In3GaSe2S2 (#156), Al_In center (site 4 of 6), 1 of 18 replaced; rVV10; substitution energy -0.84 eV
calcium cadmium iodide CaCdI4 (#12), Te_I center (next to 1 Ca and 2 Cd), 1 of 24 replaced; r²SCAN+D3(BJ); a-axis lattice constant 15.80 Å; b 4.364 Å; c 7.623 Å; avg. dopant–NN distance (3 neighbors) 2.977 Å; relative change in volume per atom 0.114 %
calcium platinum bismuth phosphide CaPt7Bi2P2 (#139), Cu_Pt center (12-fold site), 1 of 14 replaced; mBEEF (remark: doubtful: it includes the strain energy of another functional's geometry); substitution energy 0.68 eV
potassium strontium bromide KSrBr3 (#63), (110) slab, 12.6 Å thick; HISS+SOC; EA 2.13 eV
Nb5Ir4Pd (P4/mmm); SevenNet-0 (machine-learned potential); min. optical phonon freq. at Γ (imag. as negative) 34.53 cm⁻¹
lanthanum chromium aluminum sulfide La3CrAlS7 (#173), V_S^{0} center (site 3 of 3), 24-atom supercell; HSE06; theoretical largest energy gap near the Fermi level 1.563 eV; theoretical HOMO-LUMO energy gap ΔEHL 1.563 eV; total magnetization of the cell 8 μ_B; largest atomic spin magnetic moment 3.633 μ_B
magnesium platinum gallium silicide Mg4Pt2GaSi (#187); PBEsol; min. optical phonon freq. at Γ (imag. as negative) 71.26 cm⁻¹
Rb2MnHgCl6 (Fm-3m), (100) surface, 10.8 Å film; LDA (remark: not the ground state); theoretical E_gap 0.27 eV
In2Sb4Se4Te5, sheet; BEEF-vdW (remark: doubtful); EA 4.93 eV
Fe4CoPt3 intermetallic (#139), (100) slab, 7.5 Å thick; r2SCAN; WF 4.82 eV
barium bismuth niobium oxide Ba2BiNbO6 (#15), Pb_Ba center (site 2 of 2), 1 of 8 replaced; PET-OMat-S+D3(BJ) (machine-learned potential); substitution energy 3.93 eV
strontium cobalt osmium oxide Sr2CoOsO6 (#87); HSE06; largest atomic spin magnetic moment 2.714 μ_B
CoPt2Ni3 (P-3m1), (10-10) surface, 6.8 Å film; HSE06 (remark: doubtful: it includes the strain energy of another functional's geometry); surface energy σ 1.79 J/m^2
Sc4Ru2ZnGa intermetallic (#166), (11-20) slab, 6.9 Å thick; PET-MAD-S 1.6 (machine-learned potential); surface energy σ 1.61 J/m^2
Ta3W2Mo4 intermetallic (#164), Mn_Ta center (14-fold site), 1 of 12 replaced; GAM; density of states within about 0.4 eV of the Fermi energy 0.484 states/eV per atom
Hf2CuGe (P21/m); PET-OMat-S (machine-learned potential); cell volume per atom 17.9 A^3/atom
Zr2Co2Al intermetallic (#71), (100) slab, 4.0 Å thick; PBEsol; surface energy σ 2.05 J/m^2
hexagonal vanadium disilicide, (11-20) slab, 9.8 Å thick; HISS; WF 4.48 eV; vs observed: VSi2 (P6222): work function 3.2 eV (298 K)
Sr5Cu3 (Fmmm), neutral Cu vacancy (8-fold site), 32-atom cell; SOGGA11; density of states within about 0.4 eV of the Fermi energy 0.805 states/eV per atom
strontium lead fluoride SrPb2F6 (#71); SevenNet-l3i5+D3(BJ) (machine-learned potential); formation energy -2.99 eV atom⁻¹
HfZrCS (R3m), neutral Zr-on-Hf antisite, 28-atom cell; MS-B86bl (remark: doubtful); density of states within about 0.4 eV of the Fermi energy 0.169 states/eV per atom
K2SnSeTe (#11); HSE06; theoretical largest energy gap near the Fermi level 1.254 eV; theoretical HOMO-LUMO energy gap ΔEHL 1.254 eV
Ni4Cu4Zn intermetallic (#139), (001) slab, 3.6 Å thick; vdW-DF3-opt1; WF 5.16 eV
Sc3RhPd2Ga3 intermetallic (#189), (10-10) slab, 6.3 Å thick; BEEF-vdW; theoretical E_gap 0.00 eV